Calculated properties

(101) surface of α-cristobalite SiO₂ with 4.9 Q³ silanols/nm², band of the bend of OH bonded to Si (mixed with the Si-O stretch of OH bonded to Si; motion of the slab's own bonds; the lower in wavenumber of 2 such; one mode per cell) at the reacting site after the step Y-O-H* + HfCl4 → Y-O-HfCl3* + HCl (earlier: YCp3 binds at O-H and loses Cp as CpH, then H2O replaces the grafted group's Cp with OH, releasing CpH (twice)), cell area 1.6 nm² by r2SCAN+rVV10 (remark: such values missed their lab check in r2SCAN+rVV10; one OH had gained or lost an atom beforehand, which the equation doesn't show; the product may have lower forms; less sure, as it couples to atoms that were held) => harmonic wavenumber 866 cm-1
HfO₂ (amorphous, surface OH: 6.7 nm⁻²), band of the antisymmetric Hf-O stretch of O bonded to two Hf (one mode per cell) at the reacting site before the step O-HfCl3* + H2O → O-HfCl2(OH)* + HCl (earlier: HfCl4 binds at O-H and loses Cl as HCl), cell area 1.2 nm² by DFT (PBEsol) (remark: such values missed their lab check in r2SCAN+rVV10; one small patch, and a learned potential made the glass) => harmonic wavenumber 788 cm-1